DFT results

AlBNAs (space group R3m) (+2.4% biaxial strain in the (10-10) plane) was studied in DFT-PBEsol, where its calculated energy band gap equals 0.00 eV.
In1 Zr1 (space group P4/nmm, No. 129) was studied in rVV10, where its calculated energy band gap equals 0.00 eV.
ordered BeSe0.5S0.5 (space group P-4m2, No. 115) was studied in PBE0@PBE, where its calculated energy band gap equals 4.01 eV.
Within rSCAN, HfPtSi (space group F-43m) (-0.75% biaxial strain in the (111) plane) is found to have a calculated energy band gap of 1.43 eV.